DFT results

Q: What does HSE06 ΔSCF on r²SCAN+rVV10 geometries give for a surface Hf atom (bonded to 6 O, and to Cl of the adsorbate; 3.1 Å below the adsorbate-free surface's top heavy atom) beside the adsorbed product of the step O-H* + HfCl4 → O-HfCl3* + HCl on amorphous HfO2 with 6.7 OH groups/nm² (θ = 0.84 nm⁻²) (remark: its lab check passed, but had no case like this; one small patch, and a learned potential made the glass; its calibration, in a metal, may not carry over; the product may have lower forms; less sure for a transition metal in a compound)?
A: The core-level Hf 4f7/2 binding energy (from the vacuum level of the adsorbate-free surface, calibrated to one measured line) is 21.07 eV.